DFT results

* Nb$_{4}$N$_{3}$ in #139, Ga dissolved, element-rich limits at μ$_{i}$ = μ$_{i}$(pure element) or where a vacancy formation energy reaches zero, other compounds neglected: optB86b-vdW on r2SCAN geometries (remark: the same calculation in r2SCAN missed its lab check) Nb-rich equilibrium activation enthalpy of diffusion via V_Nb, with its most stable site as the zero of energy 5.22 eV, Q (V_Nb mechanism, equilibrium, N-rich, from the most stable site) 3.21 eV
* niobium monocarbide (NbC) in #225, Ti dissolved, element-rich limits at μ$_{i}$ = μ$_{i}$(pure element) or where a vacancy formation energy reaches zero, other compounds neglected: optB86b-vdW on r2SCAN geometries (remark: the same calculation in r2SCAN missed its lab check; this route is in doubt) Nb-rich equilibrium activation enthalpy of diffusion via V_Nb, with its most stable site as the zero of energy 8.65 eV, Q (V_Nb mechanism, equilibrium, C-rich, from the most stable site) 8.53 eV